lithium calcium silicate [No. 121], at p = 10 GPa by SCAN => hole mass (harmonic mean over directions) 1.764 m_e
MgZnO2 [Cm] by GGA-PBE => hole mass (harmonic mean over directions) 0.873 m_e
YIn2Al2N5 [No. 8], ε_[010] = -2%, uniaxial by RPBE => hole mass (harmonic mean over directions) 1.259 m_e
Al3P2As [No. 44] by r2SCAN+D3(BJ) => hole mass (harmonic mean over directions) 0.337 m_e
barium monoxide [No. 129], lattice fixed to that of PbO by PBE+D3(BJ) => hole mass (harmonic mean over directions) 1.508 m_e, elastic constant C11 41.00 GPa, elastic constant C12 130.2 GPa, elastic constant C13 44.41 GPa, elastic constant C33 17.23 GPa
SrPbSbI [No. 160] by GLLB-SC => hole mass (harmonic mean over directions) 0.593 m_e
SrMgHfPbO6 [Pmm2] by GGA-PBEsol (remark: doubtful) => hole mass (harmonic mean over directions) 1.957 m_e
Cd2HfSnO6 [No. 146] by mBJ => hole mass (harmonic mean over directions) 1.820 m_e